Task: estimate the GGA-PBEsol result for a BaInTaO5(010) slab (C2/c) (t_film = 9.7 Å).
Answer: conduction band minimum below the vacuum level 4.30 eV

Q: What does HISS+SOC give for a LuBiO3(100) slab (Pnma) (t_film = 9.1 Å)?
A: The conduction band minimum below the vacuum level is 3.05 eV.

Task: estimate the DFT-LDA result for a Ga3AlSeTe5(010) slab (Cm) (t_film = 6.2 Å).
Answer: conduction band minimum below the vacuum level 4.12 eV

Task: estimate the HSE06+D3 result for a 2D sheet of Bi2SSeI2 (Pm) (3-layer) (remark: doubtful).
Answer: conduction band minimum below the vacuum level 4.37 eV